r²SCAN gives orthorhombic Co$_2$MoB$_4$ (Immm) a calculated band gap of 0.00 eV.